Relaxed structures from a DFT study of a Si vacancy near the interface of pseudomorphic Ge on Si(001)

They can include metastable forms and reference structures, such as a clean host or a free molecule. Learned potentials proposed many of the starting structures, and made any amorphous part.

A periodic cell (Ge120Si119, charge -2), relaxed in r2SCAN:
239
Lattice="12.174 0 0 0 12.174 0 0 0 33.8162" pbc="T T T"
Ge 7.924 0.58 0.689
Ge 11.576 1.795 0.69
Ge 3.049 3.01 0.684
Ge 6.697 4.228 0.682
Ge 10.356 5.452 0.696
Ge 1.831 6.668 0.693
Ge 5.482 7.888 0.691
Ge 9.137 9.106 0.694
Ge 0.616 10.322 0.695
Ge 4.275 11.534 0.682
Ge 3.664 1.189 2.154
Ge 7.313 2.41 2.156
Ge 10.966 3.625 2.158
Ge 2.442 4.84 2.155
Ge 6.09 6.059 2.153
Ge 9.744 7.281 2.162
Ge 1.223 8.497 2.162
Ge 4.874 9.715 2.16
Ge 8.528 10.933 2.162
Ge 0.008 12.149 2.163
Ge 1.835 0.592 3.62
Ge 5.484 1.81 3.619
Ge 9.136 3.028 3.62
Ge 0.614 4.244 3.621
Ge 4.263 5.461 3.619
Ge 7.913 6.677 3.619
Ge 11.567 7.898 3.624
Ge 3.046 9.115 3.623
Ge 6.698 10.332 3.623
Ge 10.351 11.551 3.624
Ge 9.742 1.206 5.088
Ge 1.223 2.421 5.086
Ge 4.874 3.639 5.085
Ge 8.525 4.857 5.086
Ge 0.003 6.073 5.086
Ge 3.655 7.29 5.086
Ge 7.305 8.507 5.086
Ge 10.959 9.727 5.089
Ge 2.437 10.944 5.089
Ge 6.089 12.162 5.088
Ge 7.913 0.605 6.552
Ge 11.566 1.823 6.55
Ge 3.045 3.039 6.551
Ge 6.697 4.257 6.551
Ge 10.348 5.475 6.551
Ge 1.826 6.692 6.551
Ge 5.477 7.909 6.552
Ge 9.129 9.127 6.551
Ge 0.608 10.345 6.553
Ge 4.261 11.562 6.553
Ge 12.171 0 8.018
Ge 3.65 1.217 8.018
Ge 7.303 2.434 8.017
Ge 10.956 3.651 8.016
Ge 2.435 4.868 8.015
Ge 6.088 6.087 8.018
Ge 9.739 7.305 8.017
Ge 1.217 8.521 8.018
Ge 4.868 9.738 8.018
Ge 8.52 10.956 8.018
Ge 1.819 0.619 9.482
Ge 5.474 1.834 9.481
Ge 9.127 3.052 9.481
Ge 0.605 4.27 9.479
Ge 4.258 5.487 9.48
Ge 7.911 6.707 9.483
Ge 11.562 7.924 9.483
Ge 3.039 9.141 9.483
Ge 6.691 10.357 9.483
Ge 10.342 11.575 9.483
Ge 6.08 0.012 10.949
Ge 9.732 1.23 10.95
Ge 1.207 2.448 10.948
Ge 4.864 3.663 10.945
Ge 8.518 4.882 10.946
Ge 12.171 6.099 10.945
Ge 3.649 7.316 10.945
Ge 7.303 8.537 10.95
Ge 10.953 9.753 10.95
Ge 2.428 10.97 10.948
Ge 7.903 0.629 12.415
Ge 11.552 1.851 12.416
Ge 3.034 3.064 12.408
Ge 6.689 4.281 12.408
Ge 10.342 5.499 12.41
Ge 1.819 6.717 12.409
Ge 5.472 7.932 12.409
Ge 9.126 9.156 12.418
Ge 0.6 10.373 12.416
Ge 4.25 11.589 12.412
Ge 12.166 0.031 13.884
Ge 3.639 1.245 13.878
Ge 7.291 2.46 13.878
Ge 10.941 3.679 13.885
Ge 2.426 4.892 13.873
Ge 6.08 6.108 13.873
Ge 9.734 7.326 13.876
Ge 1.21 8.546 13.875
Ge 4.859 9.761 13.871
Ge 8.519 10.986 13.885
Ge 1.814 0.65 15.349
Ge 5.46 1.868 15.34
Ge 9.106 3.081 15.348
Ge 0.599 4.295 15.338
Ge 4.248 5.511 15.334
Ge 7.905 6.721 15.335
Ge 11.556 7.947 15.338
Ge 3.033 9.161 15.336
Ge 6.682 10.376 15.332
Ge 10.34 11.613 15.354
Ge 6.074 0.036 16.791
Ge 9.738 1.275 16.829
Ge 1.21 2.484 16.82
Ge 4.846 3.695 16.815
Ge 8.489 4.904 16.825
Ge 12.164 6.121 16.806
Ge 3.634 7.335 16.805
Ge 7.29 8.548 16.794
Ge 10.95 9.777 16.806
Ge 2.424 10.99 16.803
Si 7.892 0.651 18.203
Si 11.565 1.905 18.248
Si 3.024 3.112 18.24
Si 6.649 4.319 18.244
Si 10.334 5.509 18.206
Si 1.81 6.739 18.221
Si 5.465 7.944 18.205
Si 9.114 9.162 18.197
Si 0.602 10.386 18.217
Si 4.253 11.607 18.203
Si 9.723 7.334 19.545
Si 4.859 9.774 19.548
Si 8.51 10.994 19.548
Si 12.171 0.053 19.567
Si 3.64 1.264 19.558
Si 7.282 2.475 19.567
Si 10.979 3.746 19.629
Si 2.409 4.94 19.622
Si 6.009 6.143 19.625
Si 1.205 8.562 19.582
Si 1.819 0.68 20.931
Si 5.449 1.884 20.936
Si 9.121 3.073 20.916
Si 7.899 6.72 20.907
Si 11.536 7.926 20.922
Si 3.053 9.172 20.926
Si 6.688 10.377 20.909
Si 10.338 11.592 20.907
Si 0.603 4.434 21.057
Si 4.157 5.623 21.052
Si 10.976 9.77 22.249
Si 6.066 0.031 22.27
Si 9.739 1.237 22.264
Si 1.209 2.515 22.293
Si 4.812 3.722 22.296
Si 8.502 4.887 22.268
Si 7.31 8.544 22.265
Si 2.403 10.997 22.255
Si 0.072 6.316 22.495
Si 3.449 7.45 22.492
Si 7.913 0.607 23.616
Si 11.592 1.757 23.625
Si 6.675 4.282 23.625
Si 10.346 5.467 23.604
Si 5.468 7.951 23.597
Si 9.159 9.111 23.607
Si 0.71 10.061 23.599
Si 4.234 11.598 23.62
Si 2.979 3.213 23.686
Si 1.521 7.608 24.291
Si 0.061 12.005 24.897
Si 3.622 1.288 24.958
Si 7.3 2.437 24.968
Si 10.979 3.619 24.963
Si 2.33 5.157 24.984
Si 6.055 6.108 24.975
Si 9.745 7.267 24.985
Si 4.867 9.75 24.981
Si 8.539 10.936 24.959
Si 11.763 7.767 26.092
Si 2.966 8.903 26.089
Si 1.831 0.529 26.291
Si 5.475 1.807 26.319
Si 9.148 3.012 26.314
Si 0.637 4.22 26.328
Si 4.238 5.449 26.334
Si 7.904 6.674 26.318
Si 6.711 10.331 26.315
Si 10.402 11.496 26.288
Si 11.058 9.595 27.532
Si 2.438 10.785 27.528
Si 9.764 1.159 27.648
Si 1.221 2.363 27.653
Si 4.877 3.626 27.676
Si 8.527 4.841 27.673
Si 12.163 6.045 27.657
Si 3.679 7.293 27.662
Si 7.316 8.498 27.676
Si 6.093 12.145 27.667
Si 7.932 0.568 29.015
Si 11.575 1.779 29.024
Si 3.044 2.991 29.016
Si 6.705 4.224 29.034
Si 10.356 5.444 29.033
Si 1.836 6.656 29.001
Si 5.492 7.884 29.036
Si 9.206 9.074 28.958
Si 0.632 10.279 28.962
Si 4.236 11.473 28.955
Si 3.651 1.141 30.342
Si 8.564 10.898 30.344
Si 0.017 12.106 30.349
Si 7.322 2.392 30.384
Si 10.962 3.61 30.383
Si 2.438 4.831 30.37
Si 6.099 6.055 30.391
Si 9.749 7.272 30.382
Si 1.23 8.479 30.367
Si 4.88 9.708 30.381
Si 1.831 0.559 31.726
Si 5.479 1.769 31.719
Si 0.616 4.225 31.742
Si 4.264 5.439 31.74
Si 11.579 7.881 31.741
Si 3.05 9.095 31.739
Si 6.724 10.312 31.722
Si 10.367 11.521 31.731
Si 9.141 3.006 31.753
Si 7.924 6.667 31.75
Si 9.755 1.175 33.097
Si 1.226 2.393 33.089
Si 4.874 3.605 33.085
Si 8.533 4.839 33.104
Si 0.008 6.055 33.101
Si 3.658 7.27 33.099
Si 7.311 8.494 33.102
Si 10.966 9.705 33.102
Si 2.442 10.921 33.099
Si 6.108 12.135 33.089

A periodic cell (Ge120Si119, charge -2), relaxed in r2SCAN:
239
Lattice="12.174 0 0 0 12.174 0 0 0 33.8162" pbc="T T T"
Ge 7.875 0.592 0.687
Ge 11.539 1.813 0.696
Ge 3.02 3.035 0.693
Ge 6.661 4.237 0.679
Ge 10.305 5.472 0.676
Ge 1.795 6.688 0.69
Ge 5.446 7.904 0.691
Ge 9.093 9.12 0.679
Ge 0.58 10.339 0.691
Ge 4.23 11.554 0.693
Ge 10.93 3.649 2.15
Ge 6.062 6.072 2.148
Ge 3.633 1.21 2.16
Ge 7.282 2.423 2.157
Ge 2.415 4.865 2.158
Ge 9.711 7.297 2.151
Ge 1.196 8.515 2.16
Ge 4.849 9.731 2.162
Ge 8.497 10.945 2.155
Ge 12.155 12.165 2.163
Ge 1.809 0.604 3.623
Ge 5.46 1.82 3.623
Ge 9.112 3.034 3.617
Ge 0.586 4.257 3.614
Ge 4.242 5.473 3.62
Ge 7.89 6.684 3.614
Ge 11.542 7.906 3.615
Ge 3.024 9.125 3.622
Ge 6.677 10.34 3.622
Ge 10.327 11.556 3.618
Ge 9.73 1.212 5.084
Ge 1.205 2.435 5.083
Ge 4.859 3.65 5.086
Ge 8.511 4.864 5.082
Ge 12.162 6.084 5.082
Ge 3.643 7.302 5.086
Ge 7.293 8.513 5.083
Ge 10.945 9.734 5.084
Ge 2.426 10.954 5.088
Ge 6.078 12.17 5.087
Ge 7.907 0.607 6.55
Ge 11.558 1.823 6.548
Ge 3.034 3.043 6.549
Ge 6.689 4.259 6.55
Ge 10.34 5.475 6.547
Ge 1.817 6.694 6.548
Ge 9.121 9.125 6.548
Ge 0.6 10.345 6.548
Ge 5.471 7.911 6.551
Ge 4.255 11.564 6.551
Ge 0.002 0 8.014
Ge 3.654 1.22 8.015
Ge 7.306 2.436 8.015
Ge 10.958 3.652 8.014
Ge 2.436 4.872 8.015
Ge 6.089 6.088 8.016
Ge 9.74 7.304 8.014
Ge 1.219 8.523 8.014
Ge 4.872 9.741 8.017
Ge 8.524 10.956 8.013
Ge 1.831 0.61 9.479
Ge 5.483 1.829 9.48
Ge 9.135 3.046 9.479
Ge 0.613 4.262 9.479
Ge 4.265 5.481 9.48
Ge 7.918 6.699 9.481
Ge 11.569 7.915 9.477
Ge 3.048 9.133 9.48
Ge 6.701 10.352 9.48
Ge 10.352 11.567 9.478
Ge 6.101 0.007 10.947
Ge 9.752 1.222 10.944
Ge 1.233 2.438 10.945
Ge 4.883 3.658 10.946
Ge 8.534 4.875 10.945
Ge 0.012 6.092 10.943
Ge 3.667 7.31 10.946
Ge 7.32 8.53 10.947
Ge 10.97 9.744 10.943
Ge 2.45 10.962 10.946
Ge 7.93 0.617 12.412
Ge 11.582 1.831 12.408
Ge 3.062 3.047 12.411
Ge 6.712 4.269 12.411
Ge 10.363 5.485 12.408
Ge 1.841 6.701 12.406
Ge 5.497 7.922 12.41
Ge 9.148 9.142 12.411
Ge 0.624 10.353 12.408
Ge 4.279 11.571 12.412
Ge 0.025 0.008 13.874
Ge 3.681 1.224 13.88
Ge 7.329 2.447 13.878
Ge 10.981 3.661 13.871
Ge 2.458 4.878 13.871
Ge 6.114 6.099 13.876
Ge 9.764 7.315 13.872
Ge 1.243 8.53 13.872
Ge 4.899 9.749 13.879
Ge 8.551 10.972 13.88
Ge 1.852 0.616 15.336
Ge 5.511 1.832 15.345
Ge 9.159 3.059 15.338
Ge 0.634 4.271 15.334
Ge 4.287 5.491 15.331
Ge 7.944 6.71 15.339
Ge 11.592 7.924 15.332
Ge 3.071 9.14 15.335
Ge 6.73 10.358 15.343
Ge 10.379 11.584 15.346
Ge 6.136 0.01 16.819
Ge 9.78 1.245 16.815
Ge 1.247 2.446 16.802
Ge 4.901 3.669 16.799
Ge 8.566 4.889 16.807
Ge 0.037 6.102 16.801
Ge 3.687 7.317 16.803
Ge 7.348 8.536 16.815
Ge 10.995 9.751 16.804
Ge 2.471 10.967 16.805
Si 7.971 0.614 18.232
Si 11.604 1.861 18.231
Si 3.073 3.059 18.202
Si 6.735 4.277 18.199
Si 10.394 5.502 18.222
Si 1.86 6.714 18.21
Si 5.515 7.926 18.21
Si 9.182 9.141 18.226
Si 0.646 10.359 18.212
Si 4.302 11.574 18.212
Si 0.033 0.016 19.564
Si 3.686 1.235 19.556
Si 7.348 2.458 19.562
Si 11.019 3.701 19.604
Si 2.469 4.885 19.564
Si 6.132 6.098 19.563
Si 9.809 7.326 19.596
Si 1.262 8.539 19.578
Si 4.909 9.748 19.576
Si 8.598 10.961 19.601
Si 1.856 0.627 20.911
Si 5.517 1.841 20.913
Si 9.173 3.071 20.93
Si 4.297 5.491 20.913
Si 7.962 6.71 20.923
Si 3.084 9.146 20.946
Si 6.75 10.353 20.931
Si 0.669 4.344 20.991
Si 11.636 7.942 20.983
Si 10.439 11.546 20.988
Si 6.114 0.011 22.272
Si 9.77 1.23 22.277
Si 1.245 2.453 22.271
Si 4.903 3.663 22.274
Si 8.584 4.902 22.3
Si 3.698 7.298 22.29
Si 7.379 8.531 22.295
Si 2.444 10.987 22.286
Si 0.147 6.198 22.417
Si 11.127 9.751 22.413
Si 7.935 0.61 23.626
Si 11.583 1.848 23.63
Si 3.069 3.041 23.629
Si 6.731 4.284 23.634
Si 5.522 7.944 23.618
Si 4.289 11.547 23.613
Si 10.421 5.539 23.661
Si 9.214 9.14 23.654
Si 1.979 6.902 23.857
Si 0.831 10.271 23.854
Si 12.163 0.001 24.96
Si 3.633 1.191 24.972
Si 7.306 2.435 24.979
Si 10.98 3.675 24.989
Si 2.478 4.883 24.966
Si 6.124 6.114 24.987
Si 4.581 9.637 24.961
Si 8.455 10.93 24.987
Si 9.914 7.373 25.053
Si 2.129 8.826 25.654
Si 1.788 0.601 26.345
Si 5.46 1.808 26.322
Si 9.134 3.048 26.331
Si 0.632 4.293 26.338
Si 7.985 6.727 26.324
Si 6.526 10.284 26.258
Si 10.315 11.542 26.324
Si 4.277 5.48 26.351
Si 11.857 8.021 26.351
Si 3.433 7.383 27.457
Si 2.288 10.755 27.451
Si 6.019 12.118 27.65
Si 9.709 1.199 27.677
Si 1.197 2.443 27.681
Si 4.858 3.634 27.681
Si 8.505 4.872 27.685
Si 12.15 6.11 27.698
Si 7.226 8.517 27.656
Si 10.918 9.714 27.694
Si 5.312 7.904 28.897
Si 4.12 11.459 28.893
Si 7.856 0.581 29.011
Si 11.537 1.819 29.036
Si 3.021 3.029 29.04
Si 6.67 4.252 29.034
Si 10.326 5.471 29.039
Si 1.822 6.668 29.026
Si 9.061 9.125 29.016
Si 0.57 10.358 29.02
Si 3.598 1.139 30.32
Si 6.001 6.109 30.323
Si 4.804 9.714 30.326
Si 7.268 2.411 30.381
Si 10.923 3.642 30.397
Si 2.41 4.855 30.401
Si 9.69 7.303 30.381
Si 1.182 8.51 30.364
Si 8.478 10.946 30.387
Si 12.143 12.165 30.396
Si 1.798 0.597 31.746
Si 5.422 1.78 31.707
Si 9.093 3.024 31.749
Si 4.234 5.465 31.747
Si 7.842 6.695 31.71
Si 11.531 7.908 31.735
Si 3.004 9.116 31.732
Si 6.632 10.33 31.714
Si 10.309 11.558 31.747
Si 0.58 4.247 31.755
Si 9.707 1.204 33.111
Si 1.193 2.422 33.108
Si 4.837 3.62 33.08
Si 8.47 4.867 33.079
Si 12.139 6.082 33.098
Si 3.621 7.296 33.098
Si 7.259 8.515 33.085
Si 10.926 9.73 33.1
Si 2.407 10.941 33.099
Si 6.046 12.153 33.089

A periodic cell (Ge120Si119, charge -2), relaxed in r2SCAN:
239
Lattice="12.174 0 0 0 12.174 0 0 0 33.8162" pbc="T T T"
Ge 7.947 0.634 0.679
Ge 11.588 1.836 0.693
Ge 3.069 3.059 0.695
Ge 6.734 4.279 0.687
Ge 10.378 5.492 0.693
Ge 1.854 6.707 0.691
Ge 5.516 7.925 0.679
Ge 9.162 9.141 0.69
Ge 0.639 10.357 0.69
Ge 4.304 11.574 0.675
Ge 3.678 1.222 2.15
Ge 8.546 10.973 2.148
Ge 0.019 0.006 2.157
Ge 7.326 2.448 2.156
Ge 10.975 3.661 2.16
Ge 2.454 4.88 2.163
Ge 6.111 6.1 2.155
Ge 9.759 7.314 2.161
Ge 1.238 8.53 2.159
Ge 4.897 9.748 2.151
Ge 1.848 0.614 3.614
Ge 5.496 1.836 3.616
Ge 9.148 3.051 3.623
Ge 0.625 4.267 3.623
Ge 4.281 5.489 3.618
Ge 7.931 6.705 3.622
Ge 11.584 7.92 3.622
Ge 3.066 9.139 3.615
Ge 6.718 10.361 3.614
Ge 10.366 11.571 3.62
Ge 6.096 0.007 5.082
Ge 9.749 1.22 5.086
Ge 1.228 2.436 5.083
Ge 4.878 3.658 5.083
Ge 8.529 4.874 5.087
Ge 0.008 6.09 5.088
Ge 3.663 7.311 5.084
Ge 7.315 8.531 5.083
Ge 10.965 9.743 5.086
Ge 2.446 10.96 5.082
Ge 7.919 0.611 6.55
Ge 11.573 1.827 6.548
Ge 3.05 3.047 6.548
Ge 6.701 4.263 6.549
Ge 1.834 6.699 6.548
Ge 5.486 7.919 6.548
Ge 0.617 10.351 6.548
Ge 4.268 11.569 6.547
Ge 10.353 5.48 6.551
Ge 9.137 9.133 6.551
Ge 3.649 1.218 8.014
Ge 7.301 2.434 8.015
Ge 10.953 3.65 8.015
Ge 2.431 4.869 8.014
Ge 6.084 6.088 8.013
Ge 9.735 7.303 8.016
Ge 1.214 8.521 8.014
Ge 4.867 9.74 8.014
Ge 8.518 10.956 8.016
Ge 12.171 12.172 8.015
Ge 1.82 0.608 9.479
Ge 5.473 1.824 9.479
Ge 9.124 3.041 9.48
Ge 0.602 4.26 9.479
Ge 4.255 5.477 9.478
Ge 7.906 6.692 9.48
Ge 11.559 7.911 9.48
Ge 3.038 9.129 9.477
Ge 6.69 10.345 9.481
Ge 10.342 11.563 9.48
Ge 9.724 1.211 10.946
Ge 1.2 2.431 10.945
Ge 4.854 3.647 10.944
Ge 8.505 4.863 10.947
Ge 12.157 6.082 10.946
Ge 3.636 7.299 10.943
Ge 7.287 8.513 10.946
Ge 10.94 9.733 10.946
Ge 2.42 10.952 10.943
Ge 6.073 12.169 10.945
Ge 7.895 0.601 12.411
Ge 11.545 1.823 12.411
Ge 3.025 3.038 12.408
Ge 6.677 4.252 12.412
Ge 10.328 5.472 12.412
Ge 1.808 6.69 12.408
Ge 5.458 7.901 12.411
Ge 9.11 9.122 12.41
Ge 0.591 10.342 12.406
Ge 4.244 11.558 12.407
Ge 3.625 1.208 13.871
Ge 7.277 2.422 13.878
Ge 10.926 3.645 13.88
Ge 2.408 4.861 13.874
Ge 6.055 6.072 13.88
Ge 9.707 7.294 13.879
Ge 1.189 8.513 13.872
Ge 4.842 9.728 13.871
Ge 8.492 10.944 13.876
Ge 12.148 12.165 13.871
Ge 1.798 0.598 15.334
Ge 5.447 1.81 15.338
Ge 9.095 3.037 15.344
Ge 0.58 4.253 15.337
Ge 4.227 5.459 15.346
Ge 7.876 6.685 15.343
Ge 11.535 7.903 15.334
Ge 3.014 9.119 15.333
Ge 6.662 10.333 15.339
Ge 10.32 11.552 15.331
Ge 9.704 1.2 16.799
Ge 1.185 2.423 16.801
Ge 4.826 3.624 16.815
Ge 8.47 4.859 16.818
Ge 12.134 6.076 16.804
Ge 3.611 7.292 16.804
Ge 7.258 8.507 16.815
Ge 10.919 9.726 16.803
Ge 2.395 10.941 16.801
Ge 6.04 12.153 16.807
Si 7.871 0.591 18.199
Si 11.532 1.809 18.202
Si 3.002 3.007 18.23
Si 6.635 4.254 18.231
Si 10.304 5.469 18.212
Si 1.786 6.683 18.212
Si 5.424 7.902 18.226
Si 9.09 9.117 18.21
Si 0.571 10.328 18.211
Si 4.211 11.54 18.222
Si 3.586 1.167 19.604
Si 7.258 2.41 19.561
Si 10.919 3.634 19.555
Si 2.399 4.852 19.563
Si 6.007 6.081 19.601
Si 9.696 7.295 19.575
Si 1.169 8.503 19.579
Si 4.796 9.717 19.596
Si 8.474 10.945 19.563
Si 12.136 12.158 19.564
Si 5.433 1.799 20.929
Si 9.088 3.028 20.913
Si 0.575 4.242 20.909
Si 7.855 6.69 20.93
Si 11.521 7.897 20.946
Si 6.643 10.333 20.923
Si 10.308 11.552 20.914
Si 1.763 0.526 20.991
Si 4.166 5.496 20.987
Si 2.969 9.1 20.984
Si 9.702 1.206 22.274
Si 1.186 2.416 22.271
Si 4.835 3.639 22.277
Si 8.491 4.858 22.271
Si 12.161 6.055 22.285
Si 7.227 8.512 22.294
Si 10.908 9.745 22.29
Si 6.021 12.142 22.299
Si 3.478 7.291 22.413
Si 2.285 10.846 22.417
Si 7.874 0.586 23.634
Si 11.537 1.829 23.629
Si 3.022 3.022 23.63
Si 6.671 4.26 23.626
Si 10.316 5.497 23.612
Si 9.083 9.1 23.617
Si 5.392 7.904 23.654
Si 4.185 11.506 23.661
Si 1.6 6.771 23.851
Si 0.453 10.143 23.858
Si 3.627 1.196 24.989
Si 7.301 2.436 24.979
Si 10.973 3.68 24.971
Si 2.444 4.869 24.96
Si 6.152 6.115 24.986
Si 10.025 7.408 24.959
Si 8.482 10.93 24.987
Si 12.128 12.162 24.966
Si 4.692 9.672 25.052
Si 0.304 8.22 25.654
Si 1.8 0.58 26.339
Si 5.472 1.824 26.331
Si 9.146 3.064 26.321
Si 0.644 4.272 26.344
Si 4.291 5.504 26.323
Si 8.081 6.763 26.257
Si 6.621 10.319 26.324
Si 2.748 9.027 26.351
Si 10.329 11.565 26.351
Si 0.147 6.292 27.452
Si 11.175 9.663 27.458
Si 8.589 4.928 27.649
Si 6.103 0 27.684
Si 9.751 1.238 27.68
Si 1.237 2.431 27.681
Si 4.899 3.674 27.677
Si 3.689 7.333 27.693
Si 7.382 8.53 27.656
Si 2.457 10.938 27.698
Si 10.488 5.588 28.893
Si 9.296 9.142 28.897
Si 7.939 0.62 29.033
Si 11.587 1.843 29.039
Si 3.071 3.054 29.036
Si 6.752 4.292 29.011
Si 1.865 6.689 29.021
Si 5.546 7.922 29.015
Si 0.612 10.379 29.026
Si 4.282 11.576 29.039
Si 11.011 3.734 30.319
Si 9.804 7.333 30.325
Si 8.608 10.937 30.322
Si 0.024 0.018 30.401
Si 3.685 1.231 30.397
Si 7.34 2.461 30.381
Si 2.465 4.881 30.397
Si 6.13 6.101 30.387
Si 1.252 8.537 30.364
Si 4.918 9.743 30.38
Si 5.515 1.849 31.749
Si 9.187 3.092 31.706
Si 0.637 4.275 31.746
Si 4.299 5.488 31.748
Si 7.977 6.716 31.713
Si 11.604 7.93 31.732
Si 3.077 9.138 31.735
Si 6.767 10.352 31.709
Si 10.374 11.581 31.747
Si 1.855 0.625 31.755
Si 6.139 0.005 33.078
Si 9.771 1.252 33.08
Si 1.241 2.45 33.108
Si 4.902 3.668 33.111
Si 8.562 4.893 33.088
Si 0.028 6.105 33.099
Si 3.683 7.316 33.1
Si 7.35 8.531 33.084
Si 10.988 9.75 33.098
Si 2.469 10.964 33.098
